| compound | space group | case | theory | remark | formation enthalpy [eV per atom] |
|---|---|---|---|---|---|
| SrAgBiSe3 | P2_1/m | - | r2SCAN+D3(BJ) | doubtful: it includes the strain energy of another functional's geometry | -0.98 |
| Sc4AuCuAgCd | R3m | superlattice with 1/1 periodicity | optPBE-vdW | - | -0.43 |